First-principles data

According to DD-RSH-CAM, a vanadium-on-hafnium substitution in ferroelectric orthorhombic HfO₂ (remark: less sure for a partly filled d or f shell; a charge may not be stable; the carriers may be the host's own; this method missed its lab check) has an E(2−/3−) - E_VBM of 6.83 eV and an E_CBM - E(2−/3−) of 0.27 eV.
According to r2SCAN+rVV10, the etch step (*Si)Si(OH)3 + H2O(g) + H2O(g) → *SiH + H2O(g) + Si(OH)4(g) (H2O breaking the last Si-Si back bond, with a second H2O as the proton's relay; once the site has reacted with 2 H2O) on Si(111) with a single hydrogen atom chemisorbed on each first-layer silicon atom (computational cell spanning 1.15 nm² in the surface plane) (remark: not checked against measurements; may include the relief of strain in an etched pit) has a ΔE (separated reactants → separated products) of -1.39 eV, a final-state energy relative to the separated reactants (products still adsorbed) of -2.26 eV and a ΔE_des for removal of both gas-phase products of 0.87 eV.